Computed values

Calculations on monoclinic Zn3In2Te6 (space group C2) with DFT-HSE06 yield a calculated band gap of 1.6 eV.
Calculations on orthorhombic Mn4FeCo3 (space group Immm) with DFT-r2SCAN yield a maximum local moment m_max of 3.27 μ_B, a saturation magnetization of 0.00 T, a modulus of the electron spin polarization P(EF) of 0.00 % and an energy advantage of parallel spin alignment over the best alternative arrangement of -126 meV per magnetic atom.
With the study of doping limits (r2SCAN, against HSE06's band edges), we obtain for rhombohedral CdIn4Sb4Se (space group R3m) an n-type doping limit below the CBM of -0.49 eV and a p-type Fermi-level pinning energy above the valence-band maximum of -0.23 eV.
With DFT-r2SCAN, we obtain for monoclinic Ti15CrSi16 (space group Cm) a net magnetic moment μ of 0.0 Bohr magnetons per atom.
Calculations on tetragonal BaMg4Si3 (113) (space group P4/mmm) with DFT-r2SCAN yield a work function φ of 3.5 eV.
Calculations on trigonal MgZnTeSe (space group P3m1) with DFT-HSE06 yield a calculated smallest valence-to-conduction band separation at the same k-point of 2.60 eV and a calculated band gap with SOC of 2.30 eV.
With r2SCANh, we obtain for a neutral O monovacancy (VO) in triclinic MnTaO4 (space group P-1) (O-rich growth conditions) a defect formation enthalpy ΔHf of 3.6 eV.
Calculations on triclinic Sc2V3O8 (space group P-1) with r2SCAN+U yield a free energy of adsorption ΔG_ads of OH of -0.42 eV, an oxygen evolution overpotential η of 1.57 V, a reaction Gibbs energy ΔG of the OH-to-O step of 0.32 eV and an absolute deviation of ΔG_O − ΔG_OH from 1.6 eV of 1.28 eV.
With DD-RSH-CAM with spin-orbit coupling, we obtain for orthorhombic bismuth metasilicate (space group Cmc2_1) a calculated band gap of 4.7 eV.
With DFT-r2SCAN, we obtain for cubic Co2AlGe (211) (space group Fm-3m) a work function φ of 4.5 eV.
Calculations on the (100) surface of Mn5B3 (space group I4/mcm) with DFT-r2SCAN (remark: on the MnB side of (100), with the saddle 0.44 eV below the gas) yield a r²SCAN barrier height Eb for dissociative chemisorption of gaseous H2O of 0.00 eV.
With DFT-r2SCAN, we obtain for orthorhombic Ta2Ni5 (120) (space group Ibam) (spin-unpolarized) a surface formation energy of 2.4 J m-2.